Calculated properties

At the rev-vdW-DF2 level, SiHOC(CH3)(CHC(CH3)(O))/Rh(211) (remark: a bond is so stretched that an adsorbate may be little more than its pieces; some starts fell apart, so it may be short-lived) shows a d_min(O–Rh), adsorbate O to surface Rh of 2.11 angstrom, a d_min(C–Rh), adsorbate C to surface Rh of 2.17 angstrom, a d_min(Si–Rh), adsorbate Si to surface Rh of 2.32 angstrom, a d_min(H–Rh), adsorbate H to surface Rh of 1.65 angstrom, a longest C-C bond length in the adsorbate of 1.51 angstrom and a d_max(C-O) within the adsorbate of 1.39 angstrom. At the HSE06 ΔSCF on r2SCAN+rVV10 geometries level, a C atom (in a molecule with no bond to the surface; bonded to 3 H and Si; one of 3 alike) of intact adsorbed SiMe3(NMe2) on amorphous InGaZnO4 surface with OH at an areal density of 6.9 nm⁻² (coverage = 0.86/nm2) (remark: its lab check passed, but had no case like this; one small patch, and a learned potential made the glass; the surface is metastable, as it has a lower form) shows a C 1s binding energy (referenced to the vacuum level of the adsorbate-free surface, calibrated to one measured line) of 288.57 eV.